Simulation summary

According to DFT (r2SCAN), orthorhombic BaAgIn<sub>2</sub>Ge (space group Imm2) has a reflectance (450 nm) of 53 %, a reflectance (550 nm) of 55 %, a reflectance (633 nm) of 55 % and a reflectance (650 nm) of 54 %.
According to DFT (r2SCAN), tetragonal SrMg<sub>2</sub>Cu<sub>2</sub> (space group I4/mmm) has a states at the Fermi level per eV per atom of its element (Sr 4d) of 0.78 and a states at the Fermi level per eV per atom of its element (Cu 3d) of 0.066.
At the DFT (r2SCAN) level, V3Ru4Ge (space group R-3m) shows a states at the Fermi level of 0.74 per eV per atom.
At the DFT (r2SCAN) level, YCoSi (space group Pnma) shows a states at the Fermi level of 0.70 per eV per atom.
At the DFT (r2SCAN) level, tetragonal ScCo<sub>2</sub>NiB (space group P4/mmm) shows a states at the Fermi level per eV per atom of its element (Sc 3d) of 0.049, a states at the Fermi level per eV per atom of its element (Co 3d) of 0.21, a states at the Fermi level per eV per atom of its element (Ni 3d) of 0.078 and a states at the Fermi level per eV per atom of its element (B 2p) of 0.041.
At the DFT (r2SCAN) level, Na2Cr2US6 (space group C2/m) shows a field gradient Vzz (Na) of -0.55 ×10²¹ V/m², a field gradient's asymmetry (Na) of 0.28, a quadrupole coupling size (Na) of 1.38 MHz, a highest NQR line (Na) of 0.700 MHz, a field gradient Vzz (Cr) of -0.66 ×10²¹ V/m² and a field gradient's asymmetry (Cr) of 0.02.
According to DFT (r2SCAN), the 121Sb Mössbauer spectrum of orthorhombic NiSbSe (space group Pmn2<sub>1</sub>) has an isomer shift against InSb (Sb) of -2.12 mm/s, a quadrupole coupling (Sb) of -12.44 mm/s, a field gradient Vzz (Sb) of 28.4 ×10²¹ V/m² and a field gradient's asymmetry (Sb) of 0.16.
At the r2SCAN+rVV10 level, Tl4YNp3Se8 (space group R-3m) shows a sizes of spin moments (with spin-orbit coupling, Np) of 3.58 μB and a net spin moment (with spin-orbit coupling) of 11.63 μB per formula unit.
At the r2SCAN+rVV10 level, trigonal FeTa<sub>2</sub>S<sub>4</sub> (space group P-3m1) shows a sizes of spin moments (with spin-orbit coupling, Fe) of 3.07 μB.
According to DFT (r2SCAN), orthorhombic Y<sub>5</sub>Co<sub>5</sub>Ga (space group Cmcm) has a shear modulus of 28.5 GPa, a Young's modulus of 76.3 GPa, a Poisson ratio of 0.34, a density of 6.16 g/cm³, a hydrostatic bulk modulus of 76.3 GPa and a universal anisotropy index of 0.22.
At the DFT (r2SCAN) level, monoclinic Na<sub>2</sub>MnVSe<sub>4</sub> (space group P2/m) shows a volume of 21.2 Å³/atom.
At the r2SCAN+rVV10 level, orthorhombic Rb<sub>2</sub>NaPbCl<sub>5</sub> (space group Cmc2<sub>1</sub>) shows a formation energy of -1.96 eV/atom.